We ran r2SCAN on Na2LaBiTe2S2 (space group P2/m) and found that its density is 4.942 g/cm³, its mean distance to the nearest neighbour is 2.971 Å, its lattice constant a is 7.580 Å, its lattice constant b is 4.346 Å, its lattice constant c is 7.735 Å and its β of the conventional cell is 109.9 °.
When tetragonal Hf1 Rh6 Zr1 (space group P4/mmm, #123) is calculated with r2SCAN, the density is 12.21 g/cm³, the mean distance to the nearest neighbour is 2.763 Å, the lattice constant a is 5.545 Å, the lattice constant c is 3.926 Å and the mean distance from the Zr site to its 12 nearest neighbours is 2.779 Å.
When rhombohedral Ag1 Lu1 S1 Se1 (space group R-3m, #166) is calculated with r2SCAN, the density is 7.277 g/cm³, the mean distance to the nearest neighbour is 2.680 Å, the lattice constant a is 4.320 Å, the lattice constant c is 33.36 Å and the mean distance from the Lu site to its 7 nearest neighbours is 2.835 Å.
We ran r2SCAN on monoclinic Cu8 Ni1 Pt1 (space group P2/m, #10) and found that its density is 10.72 g/cm³, its mean distance to the nearest neighbour is 2.515 Å, its lattice constant a is 4.372 Å, its lattice constant b is 2.601 Å, its lattice constant c is 10.46 Å and its β of the conventional cell is 97.06 °.
When rhombohedral Pb3 Si2 (space group R-3m, #166) is calculated with r2SCAN, the density is 6.997 g/cm³, the mean distance to the nearest neighbour is 2.623 Å, the lattice constant a is 4.471 Å, the lattice constant c is 55.76 Å and the mean distance from the Pb site to its 4 nearest neighbours is 2.820 Å.
We ran r2SCAN on tetragonal Ga1 Mo1 Ti2 (space group P4/mmm, #123) and found that its density is 6.881 g/cm³, its mean distance to the nearest neighbour is 2.726 Å, its lattice constant a is 3.251 Å, its lattice constant c is 5.967 Å and its mean distance from the Ga site to its 14 nearest neighbours is 2.939 Å.
We ran r2SCAN on rhombohedral F6 Na1 Rb2 Tl1 (space group R-3, #148) and found that its density is 5.003 g/cm³, its mean distance to the nearest neighbour is 2.331 Å, its lattice constant a is 6.230 Å, its lattice constant c is 15.18 Å and its mean distance from the F site to its 2 nearest neighbours is 2.204 Å.
We ran r2SCAN on orthorhombic Hf1 Si1 Zr1 (space group Ima2, #46) and found that its density is 8.686 g/cm³, its mean distance to the nearest neighbour is 2.743 Å, its mean distance from Hf to its 15 nearest neighbours is 3.192 Å and its mean distance from Zr to its 15 nearest neighbours is 3.192 Å.
When rhombohedral Ga2 In2 N5 Ti1 (space group R3m, #160) is calculated with r2SCAN, the density is 6.106 g/cm³, the mean distance to the nearest neighbour is 1.990 Å, the lattice constant a is 3.336 Å, the lattice constant c is 41.23 Å and the mean distance from the Ti site to its 4 nearest neighbours is 2.015 Å.
When orthorhombic Cl4 Mg1 Na2 (space group Cmmm, #65) is calculated with r2SCAN, the density is 2.093 g/cm³, the mean distance to the nearest neighbour is 2.593 Å, the lattice constant a is 8.028 Å, the lattice constant b is 11.10 Å, the lattice constant c is 3.778 Å and the mean distance from the Mg site to its 6 nearest neighbours is 2.533 Å.
We ran r2SCAN on tetragonal Nb2 Sb1 Ti1 (space group P4₂/mmc, #131) and found that its density is 8.122 g/cm³, its mean distance to the nearest neighbour is 2.683 Å, its lattice constant a is 5.256 Å, its lattice constant c is 5.261 Å and its mean distance from the Sb site to its 12 nearest neighbours is 2.939 Å.
We ran r2SCAN on HfCu3Se2S2 (space group Cmm2) and found that its density is 5.555 g/cm³, its mean distance to the nearest neighbour is 2.401 Å, its lattice constant a is 7.921 Å, its lattice constant b is 7.943 Å, its lattice constant c is 5.618 Å and its mean distance from S to its 4 nearest neighbours is 2.367 Å.
We ran r²SCAN+rVV10 on W2TiMoS8 (space group P3m1) and found that its density is 5.789 g/cm³, its mean distance to the nearest neighbour is 2.409 Å, its lattice constant a is 3.206 Å, its lattice constant c is 24.75 Å and its mean distance from the S site to its 3 nearest neighbours is 2.410 Å.
When tetragonal Mo1 Nb1 Pd1 (space group P4/nmm, #129) is calculated with r2SCAN, the density is 10.10 g/cm³, the mean distance to the nearest neighbour is 2.703 Å, the lattice constant a is 3.240 Å, the lattice constant c is 9.254 Å and the mean distance from the Nb site to its 14 nearest neighbours is 2.944 Å.
We ran r2SCAN on RbCsBr2 (space group R-3m) and found that its density is 3.480 g/cm³, its mean distance to the nearest neighbour is 3.525 Å, its lattice constant a is 5.024 Å, its lattice constant c is 24.77 Å and its mean distance from the Cs site to its 6 nearest neighbours is 3.634 Å.
We ran r2SCAN on SrIn2O4 (space group P21/m) and found that its density is 6.133 g/cm³, its mean distance to the nearest neighbour is 2.212 Å, its lattice constant a is 6.287 Å, its lattice constant b is 4.289 Å, its lattice constant c is 7.804 Å and its β of the conventional cell is 101.2 °.